According to DFT-r2SCAN, Y<sub>3</sub>Fe<sub>5</sub>O<sub>12</sub> (yttrium iron oxide) (Ia-3d, no. 230) (face: (1 1 0)) has a ΔG(*OH) of 0.91 eV.

At the r2SCAN+U level, CrTiTaO6 (P42nm) shows a ΔG(*OH) of 0.64 eV, a reaction Gibbs energy ΔG of the OH-to-O step of 1.36 eV and an unsigned offset of the step free energy ΔG(OH → O) from 1.6 eV of 0.24 eV.

At the r2SCAN+U level, cavoite (CaV<sub>3</sub>O<sub>7</sub>) shows a ΔG(*OH) of -0.23 eV.

According to DFT-r2SCAN, columbite-type ZnV<sub>2</sub>O<sub>6</sub> has a ΔG(*OH) of 2.19 eV, a reaction Gibbs energy ΔG of the OH-to-O step of 2.42 eV and an unsigned offset of the step free energy ΔG(OH → O) from 1.6 eV of 0.82 eV.

According to DFT-r2SCAN, BaTiV<sub>2</sub>O<sub>8</sub> (barium titanium vanadium oxide) (P-3m1, no. 164) has a ΔG(*OH) of 2.18 eV, an overpotential for water oxidation to O₂ of 0.97 V, a reaction Gibbs energy ΔG of the OH-to-O step of 2.20 eV and an unsigned offset of the step free energy ΔG(OH → O) from 1.6 eV of 0.60 eV.

According to r2SCAN+U, ZnMnFe<sub>4</sub>O<sub>8</sub> (zinc manganese iron oxide) (F-43m, no. 216) has a ΔG(*OH) of 0.94 eV, an overpotential for water oxidation to O₂ of 0.99 V, a reaction Gibbs energy ΔG of the OH-to-O step of 2.22 eV and an unsigned offset of the step free energy ΔG(OH → O) from 1.6 eV of 0.62 eV.

At the r2SCAN+U level, Dy<sub>2</sub>BiFeO<sub>7</sub> (dysprosium bismuth iron oxide) (Imma, no. 74) shows a ΔG(*OH) of 1.95 eV.

According to DFT-r2SCAN, RbNaPrNbO<sub>5</sub> (P4/nmm, no. 129) has a ΔG(*OH) of 1.21 eV.

According to r2SCAN+U, 4H-BaMnO<sub>3</sub> has a ΔG(*OH) of 1.23 eV, a reaction Gibbs energy ΔG of the OH-to-O step of 2.21 eV and an unsigned offset of the step free energy ΔG(OH → O) from 1.6 eV of 0.61 eV.

At the r2SCAN+U level, Gd<sub>2</sub>Mo<sub>3</sub>O<sub>12</sub> (gadolinium molybdenum oxide) (C2/c, no. 15) shows a ΔG(*OH) of 2.35 eV and a reaction Gibbs energy ΔG of the OH-to-O step of 2.46 eV.

At the r2SCAN+U level, CaV4O9 (P4/n) shows a ΔG(*OH) of -0.30 eV, an overpotential for water oxidation to O₂ of 1.45 V and a reaction Gibbs energy ΔG of the OH-to-O step of 0.77 eV.

According to r2SCAN+U, orthorhombic Gd<sub>2</sub>TiO<sub>5</sub> has a ΔG(*OH) of 1.58 eV and a reaction Gibbs energy ΔG of the OH-to-O step of 2.40 eV.

At the r2SCAN+U level, CrTi<sub>2</sub>O<sub>5</sub> (chromium titanium oxide) (Cmcm, no. 63) shows a ΔG(*OH) of 0.21 eV, an overpotential for water oxidation to O₂ of 0.87 V, a reaction Gibbs energy ΔG of the OH-to-O step of 1.08 eV and an unsigned offset of the step free energy ΔG(OH → O) from 1.6 eV of 0.52 eV.

According to r2SCAN+U, VO<sub>2</sub>(M1) (P2<sub>1</sub>/c, no. 14) has a ΔG(*OH) of 0.86 eV, an overpotential for water oxidation to O₂ of 1.52 V, a reaction Gibbs energy ΔG of the OH-to-O step of 0.72 eV and an unsigned offset of the step free energy ΔG(OH → O) from 1.6 eV of 0.88 eV.

At the DFT-r2SCAN level, BaTiO<sub>3</sub> (barium titanium oxide) (Amm2, no. 38) shows a ΔG(*OH) of 0.85 eV, an overpotential for water oxidation to O₂ of 0.61 V, a reaction Gibbs energy ΔG of the OH-to-O step of 1.84 eV and an unsigned offset of the step free energy ΔG(OH → O) from 1.6 eV of 0.24 eV.

According to r2SCAN+U, LiMn<sub>4</sub>O<sub>8</sub> (lithium manganese oxide) (Cm, no. 8) has a ΔG(*OH) of -0.24 eV, an overpotential for water oxidation to O₂ of 0.77 V, a reaction Gibbs energy ΔG of the OH-to-O step of 1.75 eV and an unsigned offset of the step free energy ΔG(OH → O) from 1.6 eV of 0.15 eV.

According to r2SCAN+U, Ra2V3O9 (Cc) has a ΔG(*OH) of 0.36 eV, an overpotential for water oxidation to O₂ of 1.63 V and a reaction Gibbs energy ΔG of the OH-to-O step of 0.45 eV.

At the r2SCAN+U level, MnWO4 (P2/c) shows a ΔG(*OH) of 1.19 eV, an overpotential for water oxidation to O₂ of 0.95 V, a reaction Gibbs energy ΔG of the OH-to-O step of 2.18 eV and an unsigned offset of the step free energy ΔG(OH → O) from 1.6 eV of 0.58 eV.

According to r2SCAN+U, beta-MoFeO4 has a ΔG(*OH) of 0.97 eV, a reaction Gibbs energy ΔG of the OH-to-O step of 2.27 eV and an unsigned offset of the step free energy ΔG(OH → O) from 1.6 eV of 0.67 eV.

According to r2SCAN+U, Y<sub>3</sub>VO<sub>6</sub> (yttrium vanadium oxide) (R-3, no. 148) has a ΔG(*OH) of -0.11 eV, an overpotential for water oxidation to O₂ of 1.43 V, a reaction Gibbs energy ΔG of the OH-to-O step of 0.37 eV and an unsigned offset of the step free energy ΔG(OH → O) from 1.6 eV of 1.23 eV.

At the r2SCAN+U level, Fe8O9 (P-1) shows a ΔG(*OH) of 0.49 eV, an overpotential for water oxidation to O₂ of 0.85 V, a reaction Gibbs energy ΔG of the OH-to-O step of 2.08 eV and an unsigned offset of the step free energy ΔG(OH → O) from 1.6 eV of 0.48 eV.

At the r2SCAN+U level, DyVO<sub>3</sub> (dysprosium vanadium oxide) (Pnma, no. 62) shows a ΔG(*OH) of -1.29 eV, an overpotential for water oxidation to O₂ of 1.68 V, a reaction Gibbs energy ΔG of the OH-to-O step of 0.56 eV and an unsigned offset of the step free energy ΔG(OH → O) from 1.6 eV of 1.04 eV.

According to DFT-r2SCAN, La<sub>4</sub>Co<sub>3</sub>O<sub>9</sub> (lanthanum cobalt oxide) (Pnma, no. 62) has a ΔG(*OH) of -0.38 eV, an overpotential for water oxidation to O₂ of 0.89 V, a reaction Gibbs energy ΔG of the OH-to-O step of 1.09 eV and an unsigned offset of the step free energy ΔG(OH → O) from 1.6 eV of 0.51 eV.

According to r2SCAN+U, Ba<sub>2</sub>V<sub>3</sub>O<sub>9</sub> (barium vanadium oxide) (Cc, no. 9) has a ΔG(*OH) of -0.01 eV, an overpotential for water oxidation to O₂ of 1.40 V and a reaction Gibbs energy ΔG of the OH-to-O step of 0.65 eV.

At the r2SCAN+U level, Mo<sub>2</sub>O<sub>3</sub> (molybdenum oxide) (R-3c, no. 167) shows a ΔG(*OH) of -0.50 eV, an overpotential for water oxidation to O₂ of 1.99 V, a reaction Gibbs energy ΔG of the OH-to-O step of 0.02 eV and an unsigned offset of the step free energy ΔG(OH → O) from 1.6 eV of 1.58 eV.

At the r2SCAN+U level, FeO (iron oxide) (C2/c, no. 15) shows a ΔG(*OH) of 0.59 eV.

According to r2SCAN+U, beta-NaMnO<sub>2</sub> has a ΔG(*OH) of 1.16 eV, an overpotential for water oxidation to O₂ of 0.81 V, a reaction Gibbs energy ΔG of the OH-to-O step of 2.04 eV and an unsigned offset of the step free energy ΔG(OH → O) from 1.6 eV of 0.44 eV.

At the r2SCAN+U level, In<sub>2</sub>VO<sub>5</sub> (indium vanadium oxide) (Pna2<sub>1</sub>, no. 33) shows a ΔG(*OH) of 0.14 eV, an overpotential for water oxidation to O₂ of 1.08 V, a reaction Gibbs energy ΔG of the OH-to-O step of 0.91 eV and an unsigned offset of the step free energy ΔG(OH → O) from 1.6 eV of 0.69 eV.

At the DFT-r2SCAN level, delafossite CuGaO2 (R-3m) shows a ΔG(*OH) of 0.56 eV, an overpotential for water oxidation to O₂ of 0.80 V, a reaction Gibbs energy ΔG of the OH-to-O step of 2.03 eV and an unsigned offset of the step free energy ΔG(OH → O) from 1.6 eV of 0.43 eV.

At the r2SCAN+U level, Gd<sub>2</sub>Mo<sub>2</sub>O<sub>7</sub> (gadolinium molybdenum oxide) (I4<sub>1</sub>/a, no. 88) shows a ΔG(*OH) of -0.35 eV, an overpotential for water oxidation to O₂ of 1.84 V, a reaction Gibbs energy ΔG of the OH-to-O step of 0.26 eV and an unsigned offset of the step free energy ΔG(OH → O) from 1.6 eV of 1.34 eV.